Calculated properties

RPBE gives the (100) surface of NiRhSb2Te2 (P-1) a C adsorption energy (RPBE) of 4.45 eV, an energy of adsorption of CH3 (GGA-RPBE) of 1.33 eV and a RPBE ΔΔE_ads (C − CH3) of 3.12 eV.
VASP (PBEsol with hybrid band edges) predicts that MoS2 (dopant: Ta, doping density: 10^20.2/cm³, growth: 1100 °C at anion share 0) (remark: in holes, at the solubility limit) has a log10 of the maximum achievable doping in cm⁻³ of 20.59.
PBE predicts that the (103) tetragonal Ti2Ir surface (I4/mmm) has a γ_surf of 2.14 J m-2.
r2SCAN+rVV10 predicts that KInClF3 (Cmcm) has a volume of 21.1 A^3/atom.
PBE perturbation theory with r2SCAN-D4 force constants gives ZIF (M = Be, 2-position = F, 4,5-positions = Cl) a static dielectric constant of 2.51.
HSE06 predicts that rhombohedral Cu2Hg3Cl8 (R-3m) has a calculated Eg of 1.85 eV.
r2SCAN+rVV10 predicts that AgAuTe4 (P2/c) has a net spin moment of 0.00 Bohr magnetons per atom.
r2SCAN+D4 gives AuOF (P21/c) a volume of 14.2 A^3/atom.
the study of doping limits (r2SCAN, against HSE06's band edges) gives ZnInF3 (Pm-3m) a lowest Fermi level attainable by p-type doping, referenced to the VBM of 1.63 eV and a CBM energy minus n-type Fermi-level pinning energy of 1.80 eV.
r2SCAN predicts that the (100) orthorhombic NaCaPd2P2 surface (Pmc21) has a work function of 1.58 eV.
PBE gives Rh on Rh(100), at 600 K and 0.05 ML/s a terrace diffusion barrier of 0.912 eV and a barrier for diffusion down a step of 1.21 eV.
r2SCAN gives cubic Pb3CdF8 (Pm-3m) a calculated minimum vertical gap between the valence and conduction bands of 4.68 eV.
PBE predicts that a −1% strained surface of HS–Si–CH2–Si–NH2 dimers has a destabilisation due to strain and steric congestion of 0.80 eV per dimer.
r2SCAN gives the (101) marcasite OsN2 surface a work function of 4.11 eV.
r2SCAN gives hexagonal CaCu5 (P6/mmm) a mass density of 6.72 g/cm^3, an E_coh per atom of 3.71 eV atom⁻¹ and a D(EF) of 0.38 per eV per atom.
r2SCAN+rVV10 predicts that rhombohedral KErTe2 (R-3m) has a mass density of 5.59 g/cm^3 and an energy above the convex hull of competing phases of -156 meV/atom.